Computed values

Q: What does r2SCAN-L give for rock-salt ZnS in Fm-3m?
A: The D(E) averaged from about 0.2 eV below to about 0.2 eV above EF is 0.129 states/eV per atom.

Task: estimate the WC result for Ag4PdPt in Pmmm.
Answer: D(E) averaged from about 0.2 eV below to about 0.2 eV above EF 0.315 states/eV per atom

Task: estimate the hybrid DFT (HSE06) result for In4CuAg in P4/mmm.
Answer: D(E) averaged from about 0.2 eV below to about 0.2 eV above EF 0.306 states/eV per atom

Q: What does DFT-PBEsol give for CoNi3Nb2 in R-3m?
A: The D(E) averaged from about 0.2 eV below to about 0.2 eV above EF is 1.547 states/eV per atom.

Task: estimate the DFT-PBEsol result for Rh2ZnSi2 in P4/mbm.
Answer: D(E) averaged from about 0.2 eV below to about 0.2 eV above EF 0.406 states/eV per atom

Q: What does DFT (LDA) give for Al2VTi in P4/mmm?
A: The D(E) averaged from about 0.2 eV below to about 0.2 eV above EF is 0.725 states/eV per atom and the average Fermi velocity is 3.286 10⁵ m/s.

Q: What does SCAN give for W5Nb3 in Im-3m?
A: The D(E) averaged from about 0.2 eV below to about 0.2 eV above EF is 0.426 states/eV per atom.

Task: estimate the HSE12s+SOC result for Pt3Zr2Ca in P4/mmm.
Answer: D(E) averaged from about 0.2 eV below to about 0.2 eV above EF 0.518 states/eV per atom

Task: estimate the DFT-PBEsol result for MgCd3 in I4/mmm (on the lattice of MgAg3).
Answer: D(E) averaged from about 0.2 eV below to about 0.2 eV above EF 0.316 states/eV per atom, average Fermi velocity 11.29 10⁵ m/s, intraband plasma frequency ωp (isotropic average) 8.999 eV, in-plane Drude plasma frequency 9.037 eV, Drude ħω_p (c-axis component) 8.925 eV and orientationally averaged ρλ figure of merit 8.470 10⁻¹⁶ Ω m²

Task: estimate the TPSS result for ZnCo2ScGe2 in P-3m1.
Answer: D(E) averaged from about 0.2 eV below to about 0.2 eV above EF 0.606 states/eV per atom

Task: estimate the MS2 result for CuPd2 in I4/mmm (at the lattice parameters of Au2Cu).
Answer: D(E) averaged from about 0.2 eV below to about 0.2 eV above EF 1.409 states/eV per atom and average Fermi velocity 2.765 10⁵ m/s

Task: estimate the PBEsol+SOC result for Ni6SnSb in P-6m2.
Answer: D(E) averaged from about 0.2 eV below to about 0.2 eV above EF 0.659 states/eV per atom

Task: estimate the vdW-DF-cx result for TaWS4 in P-6m2.
Answer: D(E) averaged from about 0.2 eV below to about 0.2 eV above EF 0.393 states/eV per atom

Q: What does r2SCAN+SOC give for ordered Ba0.5Sr0.5CuSi in P-3m1 (at the lattice parameters of BaCaCu2Si2)?
A: The D(E) averaged from about 0.2 eV below to about 0.2 eV above EF is 0.676 states/eV per atom.

Task: estimate the GAM result for AgTi2 in I4/mmm.
Answer: D(E) averaged from about 0.2 eV below to about 0.2 eV above EF 0.771 states/eV per atom and average Fermi velocity 2.993 10⁵ m/s

Task: estimate the DFT-PBEsol result for La2PtAgZn4 in Amm2.
Answer: D(E) averaged from about 0.2 eV below to about 0.2 eV above EF 0.566 states/eV per atom, isotropic shear modulus μ (Hill approximation) 29.34 GPa, E_VRH 79.04 GPa, Poisson's ratio (Voigt–Reuss–Hill average) 0.347, speed of sound (longitudinal, polycrystalline) 3.736 km s⁻¹ and aggregate shear-wave velocity VS 1.810 km s⁻¹

Task: estimate the HSE12 result for AuV8 in I4/mmm.
Answer: D(E) averaged from about 0.2 eV below to about 0.2 eV above EF 0.600 states/eV per atom

Task: estimate the DFT-PBEsol result for Rh2WMg in P4/mmm ((100) in-plane biaxial strain of +1.5%).
Answer: D(E) averaged from about 0.2 eV below to about 0.2 eV above EF 0.647 states/eV per atom, average Fermi velocity 5.065 10⁵ m/s and ⟨σ∥⟩ (tension positive) 4.647 GPa

Task: estimate the MGGAC result for Al4N2PSb in Pm (+0.5% uniaxial strain along [001]).
Answer: D(E) averaged from about 0.2 eV below to about 0.2 eV above EF 0.105 states/eV per atom

Q: What does HSEsol give for Fe2Co3Sn in P-3m1 (on the lattice of Fe2Co3Ge)?
A: The D(E) averaged from about 0.2 eV below to about 0.2 eV above EF is 0.107 states/eV per atom, the spin polarization near EF is 99.96 % and the maximum spin magnetic moment on a single atom is 3.298 μ_B.

Q: What does rev-vdW-DF2 give for Nb3Te2 in I4/mmm?
A: The D(E) averaged from about 0.2 eV below to about 0.2 eV above EF is 0.489 states/eV per atom.

Q: What does DFT-PBEsol give for Zr2Te in P-3m1?
A: The D(E) averaged from about 0.2 eV below to about 0.2 eV above EF is 0.470 states/eV per atom and the average Fermi velocity is 2.131 10⁵ m/s.

Task: estimate the vdW-DF3-opt2 result for Pd3W2Nb in P4/mmm.
Answer: D(E) averaged from about 0.2 eV below to about 0.2 eV above EF 0.680 states/eV per atom

Q: What does DFT-PBEsol give for AlIr2Mo in P4/mmm (at the lattice parameters of MoNi2Al)?
A: The D(E) averaged from about 0.2 eV below to about 0.2 eV above EF is 0.324 states/eV per atom and the average Fermi velocity is 6.619 10⁵ m/s.